Calculated properties

With optB88-vdW, we obtain for Ge4S5TeSe2 [Cm] an atomic volume of 22.4 Å³/atom.
Calculations on CdSnSSe [No. 123] with LDA yield an atomic volume of 22.2 Å³/atom.
With SevenNet-l3i5 (machine-learned potential), we obtain for Si7Ge [No. 215] an atomic volume of 20.8 Å³/atom.
With rev-vdW-DF2, we obtain for Zn3CSe [R32] an atomic volume of 16.8 Å³/atom.